Calculated properties

1. NSr(001) surface [#12], 19.9 Å film: SevenNet-0 (machine-learned potential) surface energy γ 0.32 J m⁻²
2. Cu3In4Ni5 [#156], Cd substitutional on In (Cd_In) (next to 3 Cu, 3 In and 8 Ni), 1 in 12: r²SCAN+SOC (remark: doubtful: it includes the strain energy of another functional's geometry) substitutional energy 0.39 eV
3. PSSb2Sc4 [#10], neutral Sc on the Sb site (Sc_Sb) (site 1 of 2), 32-atom cell: r²SCAN average outward movement of the atoms coordinating the defect site 0.229 Å, largest displacement of a host atom 0.267 Å
4. Cu2AgAuGa4O8 [C2/m]: HSE06 average distance between Au and its 2 nearest neighbours 1.999 Å, average distance between Cu and its 2 nearest neighbours 1.917 Å
5. LaSb(110) surface [#123], 8.8 Å film: MGGAC (remark: doubtful) N(E) within ~0.2 eV of E_F 0.421 states/eV per atom
6. BIr(100) surface [#129], 12.8 Å film: PBEsol N(E) within ~0.2 eV of E_F 0.412 states/eV per atom
7. MnPt2Sn4 [R-3m]: PET-OMat-S (machine-learned potential) G_VRH 28.31 GPa, E_Hill 75.82 GPa, elastic stiffness coefficient c11 101.5 GPa, elastic stiffness coefficient c12 58.64 GPa, elastic stiffness coefficient c13 64.87 GPa, elastic stiffness coefficient c33 138.5 GPa
8. Ir2Sc3Zn(110) surface [#123], 6.7 Å film: r²SCAN+SOC computed band gap E_g 0.00 eV
9. HfMo2Nb6(001) surface [#12], 9.3 Å film: r²SCAN computed band gap E_g 0.00 eV
10. Ga3LaPt [#42]: r²SCAN N(E) within ~0.4 eV of E_F 0.431 states/eV per atom
11. F6MnRb2V [#225], Ti substitutional on vanadium (Ti_V), 1 in 4: PBEsol substitutional energy -0.78 eV
12. Au4Mn2Pd3 [#12]: HSE03 (remark: not the ground state) total magnetic moment per atom 1.04 μB/atom
13. Ir4Mg8Sr [#139], neutral interstitial Mg (Mg_i), 52-atom cell, from the pure elements: r²SCAN+SOC (remark: doubtful: it includes the strain energy of another functional's geometry) E_form 2.28 eV
14. PtAuAg2 [Pmm2], neutral Ag vacancy (next to 6 Ag, 4 Au and 2 Pt), 32-atom cell: HSEsol N(E) within ~0.4 eV of E_F 0.274 states/eV per atom
15. FeHfF6 [Fm-3m]: MS-PBEl N(E) within ~0.4 eV of E_F 0.514 states/eV per atom, electron spin polarization in an energy window around E_F -100 %, largest local spin magnetic moment μ_spin 3.750 μ_B
16. CoRhSi2Sr2 [#115]: r²SCAN N(E) within ~0.4 eV of E_F 0.506 states/eV per atom